Calculations on Ru(CH3NC(CH3)NCH2)(Me-amd)(CO)2 adsorbed on Ru/Si-terminated CsCl-type RuSi(110) (Me-amd: N,N'-dimethylacetamidinate) with rev-vdW-DF2 (remark: some starts fell apart, so it may be short-lived) yield a shortest bond from adsorbate Ru to surface Si of 2.29 Å, a shortest bond from adsorbate Ru to surface Ru of 2.78 Å, a shortest bond from adsorbate C to surface Ru of 2.05 Å, a shortest bond from adsorbate N to surface Si of 1.81 Å, a shortest bond from adsorbate N to surface Ru of 2.16 Å and a longest C-N bond length within the adsorbate of 1.48 Å.